Calculated properties

At the HLE17 level, L10 AuCu in No. 123 ((100)-plane biaxial strain: -3%) shows a density of states within about 0.2 eV of the Fermi level of 0.252 states/eV per atom and a mean Fermi velocity of 13.23 10⁵ m/s. According to LDA, CeIr₃B in No. 221 ((001)-plane biaxial strain: -2.4%) has a density of states within about 0.2 eV of the Fermi level of 2.051 states/eV per atom and a largest spin moment on one atom of 0.000 μB. According to HSE, Ni5CdP in P4/mmm (on the lattice of Ni5InP) has a density of states within about 0.2 eV of the Fermi level of 0.373 states/eV per atom. At the optPBE-vdW level, YCrFeCoC in No. 47 ((001)-plane biaxial strain: -4.5%) shows a density of states within about 0.2 eV of the Fermi level of 0.793 states/eV per atom, a spin polarisation near the Fermi level of -23.17 % and a largest spin moment on one atom of 1.139 μB. According to OFR2, L21 ZrCo₂Ga has a density of states within about 0.2 eV of the Fermi level of 0.367 states/eV per atom, a mean Fermi velocity of 3.527 10⁵ m/s, a spin polarisation near the Fermi level of 92.57 % and a largest spin moment on one atom of 0.640 μB. According to OFR2, V₃PbC in No. 63 (under an applied pressure of 16 GPa) has a density of states within about 0.2 eV of the Fermi level of 0.623 states/eV per atom. According to WC, Si₅C₃Ge₂ in No. 156 has a density of states within about 0.2 eV of the Fermi level of 0.183 states/eV per atom. At the rSCAN level, BiTe in F-43m (remark: doubtful) shows a density of states within about 0.2 eV of the Fermi level of 0.835 states/eV per atom and a mean Fermi velocity of 6.246 10⁵ m/s. At the LDA level, BaAu₂Si in No. 194 (in the BaNi₂Si lattice) shows a density of states within about 0.2 eV of the Fermi level of 0.422 states/eV per atom. According to rev-vdW-DF2, Ir₂O₂BrCl₃ in No. 5 has a density of states within about 0.2 eV of the Fermi level of 0.676 states/eV per atom. According to TM, L12 UAl₃ (remark: not the ground state) has a density of states within about 0.2 eV of the Fermi level of 1.005 states/eV per atom, a spin polarisation near the Fermi level of 54.13 % and a largest spin moment on one atom of 2.065 μB. According to HSE, CaMgAg₂Al₂ in No. 164 has a density of states within about 0.2 eV of the Fermi level of 0.316 states/eV per atom.